With r²SCAN, we obtain for an Y-on-Mg substitution in MgAl$_2$O$_4$ spinel (Fd$\bar{3}$m) a Bader charge of the Y atom in charge state +1 of 2.20 e.